{"compound": "RbZr3CoP2S2", "space_group": "R-3m, #166", "method": "r²SCAN", "volume [A^3/atom]": 20}
{"compound": "Ni5SiBi", "space_group": "Cmcm, #63", "method": "LDA", "volume [A^3/atom]": 13}